First-principles data

crystal	symmetry	theory	remark	result
Gd₂Cu₂Cd	#127	r2SCAN	-	saturation magnetic polarisation Js 1.68 T; spin polarization at EF 16 %
YVS4	P-1	r2SCAN+rVV10	-	effective electron mass along a direction 2° from [010] 1.1 m₀; conduction-band effective mass 2° off the bc-plane normal 2.8 m₀
CaYPt₁₀	#47	r2SCAN	-	absorption cross section per unit volume of a small sphere in water from 400 to 700 nm 16 μm²/μm³; absorption cross section per unit volume of a small sphere in water from 700 to 1350 nm 3.8 μm²/μm³
CaY2Pd2	P4/mbm	r2SCAN	-	lightness (L*) 77; colour parameter a* 1; b* coordinate in CIELAB colour space 8; chroma (C*ab) 8
CuAu₁₂Zn₇	#148	r2SCAN	-	density of states at the Fermi level 0.25 per eV per atom
AgGe2Te4	P-42m	r2SCAN+rVV10	elastically unstable	C11 41.3 GPa; C12 27.6 GPa; C13 23.5 GPa; C33 37.8 GPa; C44 15.5 GPa; C66 -7.7 GPa
Th₆RuSn₂	#189	r2SCAN	-	enthalpy of formation -0.48 eV per atom
La₄Ge₂Te	#122	r2SCAN	-	absolute value of the nuclear quadrupole coupling constant of germanium 24.2 MHz; maximum germanium nuclear quadrupole resonance (NQR) frequency 3.91 MHz; Vzz at the Te nucleus 8.46 ×10²¹ V/m²; (Vxx − Vyy)/Vzz at the Te site 0.00